crystal; symmetry; method; remark; ΔH_f [eV/atom]
Cd₄ZnHgSe₆; P1, No. 1; HSE06; -; -0.69
TaTiRh₂; P4/mmm, No. 123; LAK; doubtful: it includes the strain energy of another functional's geometry; -0.51
CrMnPd₆; P4/mmm, No. 123; TPSS; doubtful: it includes the strain energy of another functional's geometry; -0.14
BaSn2; P6/mmm; PBEsol; -; -0.57
Au₂CuIn; Pmmn, No. 59; r2SCAN-L; doubtful: it includes the strain energy of another functional's geometry; -0.08
Sr₂UCdO₆; Fm3̄m, No. 225; HSE06; doubtful: it includes the strain energy of another functional's geometry; -2.71
KBaP; F-43m; r²SCAN; -; -0.87
Al4NP2Sb; P3m1; r2SCAN+rVV10; doubtful: it includes the strain energy of another functional's geometry; -0.46
Cd₃Zn₅S₄Se₄; P3m1, No. 156; MACE-MPA-0 (machine-learned potential); -; -0.68
Co3Ru4Cu5; P3m1; PBEsol; -; 0.17
LiAg2TlSe2; P-3m1; r²SCAN; -; -0.48
LiSb₃O₄Cl₂; Amm2, No. 38; r²SCAN; -; -1.49
Mg₄MnSTe₄; I4̄, No. 82; PBEsol; -; -0.75
Nb₄Mn₄Ni₄Tl₃Ga; P4̄3m, No. 215; MACE-MPA-0 (machine-learned potential); not the ground state; 0.13
MgCd₃Se₃Te; Pmm2, No. 25; r²SCAN; -; -0.74
V₂NiAs; P2₁/m, No. 11; PBEsol; -; -0.30
Sn4Ge10SiC; P1; PBEsol; doubtful: it includes the strain energy of another functional's geometry; 0.18
Mg4Ag3Ge; R-3m; r²SCAN; -; -0.18
Hf4ZrSSe9; P3m1; r2SCAN+D3(BJ)-ATM; -; -1.59
B₃AlNP₃; Amm2, No. 38; SevenNet-0 (machine-learned potential); -; -0.44
Ga₄N₂PAs; Pmm2, No. 25; vdW-DF-cx; doubtful: it relaxed to a cell whose proportions differ from the given one's by over 8%; 0.11
IrPd₃Ge₂Si₂; P4mm, No. 99; r²SCAN; doubtful: it includes the strain energy of another functional's geometry; -0.42
V₆CSb; R3̄, No. 148; HSE06; -; -0.20
NbGa₁₂; Im3̄, No. 204; HSE06; doubtful: it includes the strain energy of another functional's geometry; -0.07